Calculated properties

Formula; Space group; Case; Theory; Remark; Result
Co3PtSiGe3; Pm; -; LDA; -; density of states within about 0.2 eV of the Fermi level 0.403 states/eV per atom
SnMg2S3; Immm; -; PBE+D3(BJ); -; calculated band gap 0.80 eV
Pt2Hf2Se3S5; -; 2D form, +1.5% biaxial strain in its plane; GGA-PBE; -; ionization potential 5.77 eV
SnZrO4; P-3m1; +1.5% biaxial strain in the (0001) plane; PBE+D3(BJ); -; strain normal to the (0001) plane -0.953 %
GeSn3S5Se3; Pm; -0.8% biaxial strain in the (001) plane; PBE+D3(BJ); -; volume 22.6 Å³/atom
Sr2ZrTiO6; P4/mmm; on the lattice of Ca2ZrTiO6; GGA-PBE; -; calculated smallest direct gap 2.086 eV
AsTe; Fm-3m; +0.5% biaxial strain in the (001) plane; GGA-PBEsol; without LO-TO splitting; highest zone-center phonon 150 cm-1
Si2GeN4; P1; -; r²SCAN; -; "lowest optical phonon at the zone centre (negative if imaginary) 152.5 cm⁻¹; mean electronic relative permittivity 4.258; long-wavelength refractive index (mean over directions) 2.063"
ordered AlP0.75As0.25; Amm2; -; GGA-PBEsol; -; "density 2.719 g/cm³; mean distance to the nearest neighbour 2.379 Å; lattice constant a 3.907 Å; lattice constant b 7.811 Å; lattice constant c 11.04 Å; mean distance from the Al site to its 4 nearest neighbours 2.392 Å"
spinel TiCo2O4; Fd-3m; -; GGA-PBEsol; -; "spin polarisation near the Fermi level -93.67 %; shear modulus (Hill average) 52.29 GPa; Young's modulus (Hill average) 144.3 GPa; elastic constant C11 262.5 GPa; elastic constant C12 169.8 GPa; elastic constant C44 56.64 GPa"
Ni2Pt2Co3; I4/mmm; -; GGA-PBE; -; "lattice constant a 2.653 Å; lattice constant c 24.69 Å; density 13.08 g/cm³; mean distance to the nearest neighbour 2.525 Å"
Ag2La; Imma; +3% biaxial strain in the (010) plane, other dimensions held; PBEsol+D3(BJ); -; calculated band gap 0.00 eV
Co7CuO8; R-3m; on the lattice of LiCo7O8; AM05; doubtful; "density of states within about 0.4 eV of the Fermi level 1.143 states/eV per atom; spin polarisation near the Fermi level -3.60 %"
Hf2P; P-62m; -3% biaxial strain in the (0001) plane; r²SCAN; -; volume 17.1 Å³/atom
ordered Mg0.5Zn0.5Se; P3m1; -1.6% biaxial strain in the (0001) plane; vdW-DF-cx; -; "energy relative to the unstrained cell 3.782 meV/atom; mean in-plane stress, positive in tension -1.551 GPa"
Zn7HgS6Te2; P3m1; -; Stillinger-Weber (force field); -; "elastic constant C44 25.60 GPa; Poisson's ratio (Hill average) 0.346; longitudinal speed of sound in a polycrystal 5.405 km/s; transverse speed of sound in a polycrystal 2.620 km/s; elastic Debye temperature 309.2 K"